DFT results

Task: estimate the DFT-r2SCAN result for Ga4 Mn3 Ni9 in P4/mmm, #123.
Answer: modulus of elasticity in shear 69 GPa and Young's modulus E 184 GPa

Q: What does DFT-PBEsol give for Pd5 Sr4 Zn3 in P-6m2, #187 (compare: mixture)?
A: The PBEsol equilibrium volume is 23.08 Å³ per atom and the energy of formation ΔE_f (GGA-PBEsol) is -0.494 eV atom⁻¹.

Q: What does DFT-r2SCAN give for RbMn4O8 in C2/m?
A: The modulus of elasticity in shear is 63 GPa and the Young's modulus E is 167 GPa.

Task: estimate the DFT-r2SCAN result for the Ba7 O32 Ti1 W8(105) surface in I-4, #82 (remark: perhaps lowered by a distortion).
Answer: γ_surf 0.51 J/m^2

Task: estimate the DFT-r2SCAN result for B1 Fe6 Ge2 in P-62m, #189.
Answer: theoretical density 7.97 g cm⁻³, E_compound − E_competing phases 22 meV/atom, E_coh 4.76 eV atom⁻¹ and N(E_F) 0.51 per eV per atom

Task: estimate the G0W0 with the Bethe-Salpeter equation (from r²SCAN) result for Li2 O6 Te1 Zr1 in R3, #146.
Answer: lowest direct excitonic transition energy from G₀W₀ and the Bethe–Salpeter equation 5.00 eV and calculated exciton binding energy included in the optical gap 0.94 eV

Q: What does DFT-r2SCAN give for F1 Pt42 Ti18 in C2/m, #12 (spin polarization neglected)?
A: The volume per atom is 15.2 Å³ per atom.

Q: What does DFT-r2SCAN give for the Ag2 Y1(103) surface in I4/mmm, #139?
A: The work function Φ is 3.70 eV.